Formula, Symmetry, Case, Functional, Computed bandgap [eV], experiment
Ga4SbN3, P63mc, -, HSE06, 0.23, -
orthorhombic perovskite YScO3, -, -, DD-PBE0, 6.62, "YScO3 (phase not stated): band gap = 5.8 eV (film, co-sputtered on Ge)"
Sc2MnCuIn4, Amm2, -, v2-sregTM, 0.00, -
Rh3CuAl2, P3m1, -, PBEsol, 0.00, -
CaIn2GeO6, R3, "R3 ordering, 60% unlike pairs", r²SCAN-L, 1.34, -
Ca4Hf3O10, I4/mmm, -, PBE0, 5.87, -
Pb2GeMgTe4, Cmmm, -, optB88-vdW, 0.00, -
Ag2MoBr6, R-3, -, rev-vdW-DF2, 0.00, -